{"formula": "Mo2N(001) slab (β phase, Mo/N termination) with C6H6 adsorbed", "xc": "rev-vdW-DF2", "remark": "this method missed its lab check on binding energies", "harmonic free energy of adsorption at 10 Pa (200 °C) [eV]": -1.32, "harmonic free energy of adsorption at 10 Pa (300 °C) [eV]": -1.05, "harmonic free energy of adsorption at 10 Pa (400 °C) [eV]": -0.80}
{"formula": "S impurity in the coherent twin boundary (Σ3 [1-10](111) symmetric tilt) of FCC Rh", "case": "substituting for Rh, 5.33 solute atoms per nm²", "xc": "LAK + Landauer transport", "remark": "the same calculation in r2SCAN missed its lab check on pure metals' clean boundaries; may not be converged", "specific resistance added to the clean boundary's [fΩ m²]": 0.395, "specific resistance [fΩ m²]": 0.462, "mean electron reflection probability [%]": 50.8, "Landauer conductance per area [×10¹⁵ S/m²]": 1.098}
{"formula": "amorphous InGaZnO_x (In/Ga/Zn molar ratio 4/2/3)", "case": "O atom (bonded to 1 In, 1 Ga and 1 Zn at 1.84 to 2.09 Å), defect-free, quenched sample 2", "xc": "r2SCAN with semicore states", "remark": "such values missed their lab check; a learned potential made the glass", "quadrupole coupling C_Q of ¹⁷O [MHz]": 5.40}
{"formula": "amorphous InGaZnO_x (In/Ga/Zn molar ratio 1/3/2)", "case": "O atom (bonded to 1 In and 2 Ga; 3.36 Å from the defect) at an O vacancy holding one H (charge -1; as H on metal; the missing O was bonded to 3 Ga; nearest metals Ga at 1.4 Å, In at 2.1 Å, Zn at 2.4 Å, Ga at 3.3 Å and Ga at 3.4 Å)", "xc": "r²SCAN", "remark": "such values missed their lab check; a learned potential made the glass; metals trap two of the electrons, and in HSE06 such forms are almost never as stable as charge +1", "quadrupole coupling C_Q of ¹⁷O [MHz]": 5.53, "field-gradient asymmetry η": 0.21}
{"formula": "gas-phase reaction AlFCl2 → AlFCl + Cl", "xc": "a collision-limit estimate on r2SCAN-D4//PBE0-D3(BJ)", "remark": "not checked against measurements", "log10 of an upper bound on the high-pressure rate constant in s⁻¹ (200 °C)": -35.4, "log10 of an upper bound on the high-pressure rate constant in s⁻¹ (300 °C)": -26.3, "log10 of an upper bound on the high-pressure rate constant in s⁻¹ (400 °C)": -19.9}
{"formula": "cubic Cu", "sg": "Fm-3m, #225", "case": "In impurity on the (111) surface, unreconstructed, with the A step (close-packed, with a square microfacet), on the vicinal (557) surface with terraces 12.4 Å wide, one In per 7.6 Å of step, with In in place of a top-layer Cu atom in the terrace's middle", "xc": "PBEsol", "height above the unrelaxed terrace [Å]": 0.58, "shortest In-Cu distance [Å]": 2.63}
{"formula": "one Pt atom adsorbed on Si(111) with each topmost Si atom capped by a single H", "xc": "PBEsol", "remark": "the same calculation in r2SCAN+rVV10 missed its lab check on metal adatoms; it lies within the top layers, so is no ordinary adatom", "adsorption energy from the free atom (negative if bound) [eV]": -5.520}
{"formula": "amorphous SiO2 surface with an OH density of 4.1 nm⁻²", "case": "p-toluidine adsorbed, 1.45 nm² cell", "xc": "HSE06-D3(BJ)//r2SCAN+rVV10", "remark": "not checked against measurements; one patch of a glass that a learned potential made; the slab has a lower form", "molecular adsorption energy (negative if bound) [eV]": -1.28}
{"formula": "net deposition reaction MoF6 (g) + 7⁄2 SiH3N(CH3)2 (g) -> MoSi2 (s) + 3⁄2 SiF4 (g) + 7⁄2 HN(CH3)2 (g) + 7⁄2 H2 (g)", "xc": "optB88-vdW//rev-vdW-DF2", "remark": "this method missed its lab check, putting depositions too far uphill", "electronic reaction energy [eV]": -6.48, "reaction free energy with each gas at 1 bar (200 °C) [eV]": -8.39, "reaction free energy with each gas at 1 bar (300 °C) [eV]": -8.80, "reaction free energy with each gas at 1 bar (400 °C) [eV]": -9.22}
{"formula": "the reaction SiI2OC(CH3)(CHC(CH3)(O))* → acac* + SiI2* on Si-terminated PtSi(011) (axes b < a < c)", "case": "acac: acetylacetonate", "xc": "r2SCAN+rVV10//rev-vdW-DF2", "remark": "the same calculation in rev-vdW-DF2 missed its lab check; a much lower path may exist", "activation barrier from the adsorbed reactant [eV]": 1.92}
{"formula": "amorphous InGaZnO_x (In/Ga/Zn molar ratio 1/4/1)", "case": "O atom (neighbours Ga at 1.88 Å (which has 5 O), Ga at 1.89 Å (4 O), Ga at 1.90 Å (3 O); 2.93 Å from the defect) at an O vacancy (charge +1; the missing O was bonded to 1 In and 2 Ga; nearest metals Ga at 1.8 Å, Ga at 2.0 Å, In at 3.1 Å, Ga at 3.2 Å and Zn at 3.3 Å)", "xc": "HSE06 on r2SCAN geometries", "remark": "a learned potential made the glass; this form is never the stable one in HSE06", "net s spin on the atom (in its PAW sphere) [electrons]": 0.007, "net p spin on the atom (in its PAW sphere) [electrons]": 0.038}
{"formula": "O on N's site beside a vacancy of N in free-standing monolayer h-BN", "xc": "dielectric-dependent range-separated hybrid r2SCAN", "remark": "such values missed their lab check", "transition level above valence band (+2/+1) [eV]": 1.23, "transition level relative to the vacuum level (+2/+1) [eV]": -6.62, "transition level above valence band (+1/0) [eV]": 2.36, "transition level relative to the vacuum level (+1/0) [eV]": -5.49, "transition level above valence band (0/-1) [eV]": 5.63, "transition level relative to the vacuum level (0/-1) [eV]": -2.22}
{"formula": "H interstitial near the interface of fully strained Al0.25Ga0.75N on GaN(0001)", "case": "5.3 Å into the GaN from interface 1, the Ga face, (0001), of GaN against Al0.25Ga0.75N, bonded to 1 N at charge +1, bonded to 3 Ga at charge -1", "xc": "HSE06", "remark": "one site in one model; this method missed its lab check", "isotropic H-1 hyperfine coupling of the atom with the most spin (charge state 0) [MHz]": 1198.2}
{"formula": "monoclinic HfO2", "case": "interstitial N, charge +2, C1 symmetry, local vibrational mode: the highest of 2", "xc": "HSE06 at r2SCAN's lattice", "remark": "its lab check passed, but had no case like this", "harmonic wavenumber [cm-1]": 1169}
{"formula": "the reaction Al(N(CH3)2)2(Me-amd)* → Al(N(CH3)2)2* + Me-amd* on Al/Sc-terminated Al3Sc(111)", "case": "Me-amd: N,N'-dimethylacetamidinate", "xc": "rev-vdW-DF2", "Al-N distance in the transition state (breaking bond) [Å]": 2.41, "magnitude of the transition state's imaginary frequency (rigid slab) [cm-1]": 69, "zero-point correction to the forward barrier [eV]": -0.04}
{"formula": "amorphous phase of InGaZnO4 (3 K/ps quench)", "case": "O atom (bonded to 2 In and 1 Ga; 3.77 Å from the defect) at interstitial H (charge -1; as H on metal; nearest metals Zn at 1.8 Å, In at 2.0 Å, Zn at 2.1 Å, Ga at 3.1 Å and Ga at 3.4 Å)", "xc": "LAK on r2SCAN geometries", "remark": "such values missed their lab check; a learned potential made the glass; usually not the lowest form at this charge; includes a lasting rearrangement of the glass", "quadrupole coupling C_Q of ¹⁷O [MHz]": 5.04}
{"formula": "hexagonal Nb1 Si2", "sg": "P6_222, #180", "case": "interstitial Nb", "xc": "LAK + defect scattering theory", "remark": "not checked against measurements; less reliable, as a host atom has left its site", "residual resistivity in the dilute limit (averaged over directions) [μΩ cm per at.%]": 75.5}
{"formula": "gaseous CH2CHO", "case": "name: vinoxy radical", "xc": "PBE0-D3(BJ)//ωB97X-D3(BJ)", "remark": "this method's mean absolute error is over its lab check's limit", "adiabatic electron affinity [eV]": 1.71}
{"formula": "3C-SiC", "sg": "F-43m, #216", "case": "C-site Re", "xc": "r²SCAN", "remark": "the spin is unsure", "local moment on the Re atom (charge 0, in its PAW sphere) [μB]": 0.61}
{"formula": "gas-phase reaction CH3C(CH3)NC(CH3)O → CH3C(CH3)NCO + CH3", "xc": "r2SCAN-D4//PBE0-D3(BJ)", "reaction enthalpy at 298 K [kJ/mol]": 262.9}
{"formula": "tetragonal HfO2 (P42/nmc) whose cation sites are 12.5% Al and 6.25% Ti and whose O sites are 3.12% vacant for charge compensation", "case": "stress-free, one quasi-random Hf26Al4Ti2O62 cell", "xc": "r²SCAN", "remark": "not checked against measurements; the tetragonal cell is distorted, and is tetragonal only on average", "shortest edge of the pseudocubic cell [Å]": 5.026, "middle edge of the pseudocubic cell [Å]": 5.032, "longest edge of the pseudocubic cell [Å]": 5.180}
{"formula": "hexagonal Pd1 Tl1 Y1", "sg": "P-62m, #189", "case": "r2SCAN structure", "xc": "r²SCAN", "product ρλ of resistivity and mean free path (constant mean free path, along a) [×10⁻¹⁶ Ω m²]": 31.9, "product ρλ of resistivity and mean free path (constant mean free path, along c) [×10⁻¹⁶ Ω m²]": 9.89, "product ρλ of resistivity and mean free path (constant mean free path, from the conductivity's mean over directions) [×10⁻¹⁶ Ω m²]": 18.3}
{"formula": "F-covered W(110) (0.9 F atoms per nm² on the terrace)", "case": "etch step *WF4 + *F → WF5(g) (the W is an adatom, and takes F from the terrace), 1.13 nm² cell", "xc": "transition-state theory on RPBE//r2SCAN+rVV10", "remark": "not checked against measurements; a higher saddle may lie on the way; the products lie above the transition state", "log10 of the rate constant of crossing the barrier in s⁻¹ (25 °C)": -2.5, "log10 of the rate constant of crossing the barrier in s⁻¹ (250 °C)": 3.7, "log10 of the rate constant of crossing the barrier in s⁻¹ (600 °C)": 7.0}
{"formula": "amorphous TiO2 surface with an OH density of 4.1 nm⁻²", "case": "reaction C2H5O* + H2 → EtOH + H* at a full inhibitor layer of ethanol (bound by EtOH + OH* → C2H5O* + H2O; 4.1 per nm²), 1.46 nm² cell, gas at 10 Pa", "xc": "transition-state theory on r2SCAN+rVV10", "remark": "this method missed its lab check on layers' densities and losses; one patch of a glass that a learned potential made", "Arrhenius activation energy of the reaction from the adsorbed state (250 °C) [eV]": 1.32, "log10 of the prefactor of the reaction from the adsorbed state in s⁻¹ (250 °C)": 10.0, "log10 of the rate constant of the reaction from the adsorbed state in s⁻¹ (250 °C)": -2.7, "log10 of the reverse rate constant in s⁻¹ (250 °C)": 12.0, "log10 of the reaction probability per collision (250 °C)": -15.5}